formula & symmetry & system & method & remark & result \\
\hline
Al3Sc & Pm-3m & Ga on Al's site at the coherent twin boundary on (111), a mirror twin & r2SCAN (VASP) & not checked against measurements; no larger than its uncertainty & change in the fault energy per 1% of sites (of the Al sites, estimated for a dilute random solution) 0.2 mJ/m² \\
product complex of the gas-phase silylation MoCp2Cl2 + SiH4 → Mo(SiH3)CpCl2 + CpH & - & spin-zero state & ωB97X-D3(BJ) & - & H–C separation for the bond created by the reaction 1.10 Å; Mayer bond order of the new H–C bond made by the reaction 0.93 \\
Ge(100)-(2×1), with one SH and one H on each dimer, and every SH on the same side of the row & - & etch step (*Ge)2(*GeH)Ge(SH) + H2O(g) → (*Ge)(*GeH)Ge(OH)(SH) + *GeH (H2O breaking the Ge-Ge back bond), at a site where one Ge atom starts bonded to S at 2.26, Ge at 2.45, Ge at 2.46, Ge at 2.50 Å, 1.28 nm² cell & transition-state theory on r2SCAN+rVV10 & this method missed its lab check on barriers & log10(rate/s⁻¹) per free site, from the gas at 1 Torr and 25 °C -18.5; log10(rate/s⁻¹) per free site, from the gas at 1 Torr and 250 °C -9.8; log10(rate/s⁻¹) per free site, from the gas at 1 Torr and 600 °C -5.0; log10 k (k in s⁻¹) at 25 °C, starting from the adsorbed state -15.2; log10 k (k in s⁻¹) at 250 °C, starting from the adsorbed state -3.6; log10 k (k in s⁻¹) at 600 °C, starting from the adsorbed state 2.6 \\
bare Ru(0001) & - & band of the skeletal bend at Mo bonded to five F and three Ru (mixed with the skeletal bend at Ru bonded to F and 9 Ru; one mode per cell) at the reacting site after the step MoF6 → MoF5* + F*, 1.0 nm² cell & DFT-PBEsol & such values missed their lab check in r2SCAN+rVV10; the product may have lower forms & band position (harmonic approximation) 307 cm^-1 \\
2×1-reconstructed 3C-SiC(001) surface, otherwise fully H-terminated & - & reaction SiH4(g) → SiH3* + H* (dissociative adsorption) at the two atoms of one dimer (bare Si and bare Si), surface cell area 1.52 nm² & r2SCAN+rVV10 & - & d(Si-Si) of the new bond, product 2.37 Å; r(H-Si), bond formed, in the product geometry 1.49 Å \\
layered hexagonal (held flat) GaN with Mg on 25% of the cation sites and Ge on 25% of the cation sites & - & stress-free, one quasi-random Ga24Mg12Ge12N48 cell & DFT-PBEsol & not checked against measurements & energy referenced to the wurtzite polymorph 351.2 meV per formula unit \\
OH-terminated a-SiO$_2$ with 5.5 HCl/nm² adsorbed (rearranged structure) & - & removal of one surface atom as SiCl4(g), surface unit cell of 1.45 nm² & HSE06//r2SCAN+rVV10 & not checked against measurements; a rebuilt layer, which a real surface needn't reach; an upper bound; one patch of a glass that a learned potential made & ΔE$_{removal}$ at the most favorable site found, with any ligands drawn from the surface 1.03 eV \\
an N vacancy near the interface of amorphous Al2O3 on amorphous Si3N4 & - & 3.1 Å into the amorphous Si3N4 from interface 2, at a site bonded to 3 Si & HISS & one site in one model; a metastable level in HSE06; not converged with the cell's size; the same calculation in HSE06 missed its lab check & Fermi level above the amorphous Si$_3$N$_4$ VBM at which charge states +1 and 0 have equal formation energy 3.70 eV \\
beta-Ga$_2$O$_3$ & - & Ca$_\text{Ga}$–Sn$_\text{Ga}$ center, ground-state configuration in each charge state & DD-r2SCAN & the supercell may bias an open shell's anisotropy; not checked against measurements & strain derivative of the defect formation energy, dE_f/dε, for biaxial tension in the (001) plane, q = +1, E$_F$ at the VBM -335 meV/%; rate of change of formation energy with axial tensile strain, stress applied along [100] only, charge +1, electron chemical potential at the valence band maximum -68 meV/% \\
gaseous Bi(OH)2 & - & name: dihydroxobismuth & binary-encounter-Bethe (BEB) theory on G0W0 levels//ωB97X-D3(BJ) & not checked against measurements & ionization rate constant K$_{iz}$ for Maxwellian electrons at T$_e$ = 2 eV 4.5e-16 m³/s; ionization rate constant K$_{iz}$ for Maxwellian electrons at T$_e$ = 3 eV 2.8e-15 m³/s; ionization rate constant K$_{iz}$ for Maxwellian electrons at T$_e$ = 5 eV 1.5e-14 m³/s; ionization rate constant K$_{iz}$ for Maxwellian electrons at T$_e$ = 10 eV 6.8e-14 m³/s \\
O vacancy near the interface of amorphous Al$_2$O$_3$ on single-layer WSe$_2$ & - & distance to interface 2 = 4.9 Å, in a-Al$_2$O$_3$, Al coordination number 3 & HSE06+D3(BJ) & one site in one model; a metastable level; this method missed its lab check & ε(+1/0) − E$_{VBM}$ (monolayer WSe$_2$) 0.59 eV; (+1/0) defect level below E$_C$ of 1L WSe$_2$ 1.16 eV; Fermi level above the amorphous Al$_2$O$_3$ VBM at which charge states +1 and 0 have equal formation energy 2.89 eV; E$_c$ − E(+1/0), amorphous Al$_2$O$_3$ 2.55 eV \\
single Bi adatom on bare rutile TiO2(110) & - & adsorption only, no surface reaction & r2SCAN+rVV10 & this method missed its lab check; depends on the slab's thickness & binding energy relative to the free atom (positive = bound) 0.94 eV \\
NH(ads) → H(ads) + N(ads) on Si-terminated HfSi(210) in the b < c < a axis setting & - & - & optB88-vdW//rev-vdW-DF2 & not checked against measurements & reaction energy for separately adsorbed reactants and products 0.36 eV \\
amorphous In-Ga-O with In:Ga = 3:1 & - & metal with a share of the trapped electrons at an O vacancy (charge 0) & r2SCAN ΔSCF & not checked against measurements; a learned potential made the glass; most sites may ionize in a larger cell; some sites aren't minima in HSE06; some sites include a lasting rearrangement of the glass & In 3d binding energy minus its mean value in the defect-free film (averaged over 36 In sites) -0.33 eV; In 3d CLS (min. of 36 In sites, site BE minus average In BE in the defect-free film) -0.65 eV; In 3d core-level binding energy shift relative to the In average in the defect-free film (maximum over 36 sites where the atom is In) 0.16 eV; intersite spread in the chemical shift of the In 3d photoelectron binding energy (1σ, restricted to the 36 sites where that atom is In) 0.19 eV; mean shift in In 3d core-electron binding energy (ΔCEBE) across the 5 sites whose first coordination shell is 3 O, measured from the In average in the defect-free film -0.28 eV; mean shift in In 3d core-electron binding energy (ΔCEBE) across the 17 sites whose first coordination shell is 4 O, measured from the In average in the defect-free film -0.35 eV \\
zinc-blende SiGe & F-43m & interstitial Co, an ordered alloy, charge 0, spin 3/2, about Td symmetry, nucleus: Si with 4 Ge at 2.40 Å, 7.21 Å from the atom with the most spin, mean of 4 alike & r2SCAN on HSE06 geometries & - & spin-up minus spin-down electron count in the atom's Voronoi cell 0.003 electrons \\
Nb on In's site in free-standing monolayer InSe & - & - & DFT-HSE06 & the defect holds the carrier little better than the perfect sheet does; such values missed their lab check & (2+/+) level relative to the valence band maximum -0.16 eV; (2+/+) level's depth below the conduction band minimum 2.43 eV; (+2/+1) charge transition level relative to the vacuum level -6.60 eV \\
gaseous GaS & - & name: gallium monosulfide & binary-encounter-Bethe (BEB) theory on G0W0 levels//ωB97X-D3(BJ) & this method missed its lab check & peak value of the total electron ionisation cross-section Q$_{ion}$ 7.81 Å² \\
InN (space group P63mc) with 2.78% Ge occupancy of the In sites (8.9×10²⁰ Ge atoms per cm³) & - & neutral dopants in a periodic supercell, undoped r2SCAN lattice parameters, without SOC & DFT-r2SCAN & not checked against measurements & energy shift of the top of the valence band on doping, with the cores of the host atoms lined up -0.028 eV; spectral weight P$_{Km}$(k) of the valence band edge state 93 %; germanium character of the valence band edge 0.2 % \\
gas-phase protonolysis CpRh(CO)2 + HBr → RhBr(CO)$_2$ + CpH & - & - & ωB97X-D3(BJ) & - & entropy of reaction at 298 K and 1 bar 33.4 J/(mol K); reaction zero-point energy change ΔE$_{ZPE}$ 8.1 kJ mol⁻¹ \\
amorphous In-Ga-Zn oxide (In:Ga:Zn = 5:1:3) & - & O atom (bonded to 2 In and 2 Zn; 3.40 Å from the defect) at interstitial H (charge -1; as H on metal; nearest metals Zn at 1.7 Å, In at 1.9 Å, Zn at 2.6 Å, In at 3.2 Å and In at 3.3 Å) & HSE06 on r2SCAN geometries & such values missed their lab check; a learned potential made the glass; usually not the lowest form at this charge; includes a lasting rearrangement of the glass & electric quadrupole coupling constant C_Q of the O-17 nucleus -2.35 MHz \\
(0001) surface of fluorinated α-Al$_2$O$_3$, 10.2 F atoms/nm² & - & reaction Al* + F* + CH3COOH(g) → Al(CH3COO)* + HF(g) at a top Al atom (originally bonded to 3 F and 3 O), rebuilt surface, 1.37 nm² simulation cell & ωB97M-V//r2SCAN+rVV10 & not checked against measurements; the surface has many rebuilt forms, and lower ones may exist & ΔE$_{uptake}$ of the ligand -1.39 eV \\
Th migration along the coincidence-lattice interface of Ir(111) with Si-terminated 3C-SiC(111) & - & 4:3 coincidence cell, rotation angle 30°, SiC strained by 1.9% and 1.9% & DFT-r2SCAN & this method missed its lab check; an idealized interface & sum of migration energy along [$\bar{1}$01] and any defect formation energy 3.62 eV; sum of migration energy along [1$\bar{2}$1] and any defect formation energy 3.62 eV; minimum activation energy over directions, referenced to bulk diffusion 0.62 eV; Q$_{gb}$ − Q$_v$ + E$_{seg}$ (minimum over directions, E$_{seg}$ < 0 for segregation) -1.13 eV \\
amorphous In-Ga-Zn oxide (In:Ga:Zn = 1:4:1) & - & In atom (bonded to 5 O and 1 H; to 6 O without the defect; 2.02 Å from the defect) at an O vacancy holding one H (charge -1; as H on metal; the missing O was bonded to 1 In, 1 Ga and 1 Zn; nearest metals Ga at 1.7 Å, In at 2.0 Å, Zn at 2.2 Å, Ga at 3.2 Å and Ga at 3.7 Å) & LAK on r2SCAN geometries & such values missed their lab check, which had only other elements; a learned potential made the glass; metals trap two of the electrons, and in HSE06 such forms are almost never as stable as charge +1 & C_Q(¹¹⁵In) -183 MHz \\
m-HfO$_2$(001)/a-SiO$_2$ heterostructure & - & O vacancy (charge -1; spin moment 1 μB; 0.6 Å into the amorphous SiO2 from the interface; nearest its centre are Si at 1.4 Å, Hf at 1.9 Å and O at 2.1 Å) in a stack & PBEsol on HSE06 geometries & atoms' shifts narrowly missed their lab check; one small model of the interface & initial-state Si 2p binding energy shift due to the defect, for a single atom 3.7 Å from the defect centre -0.25 eV; change in O 1s binding energy on introducing the defect (initial-state model, single atom, lower in value of 2 kinds of site 3.9 Å from the defect centre) -0.25 eV; defect-induced initial-state O 1s binding-energy shift for one atom 3.9 Å from the defect center (higher-valued of 2 site types at that distance) -0.08 eV; initial-state O 1s binding energy shift due to the defect, for a single atom 4.0 Å from the defect centre -0.21 eV \\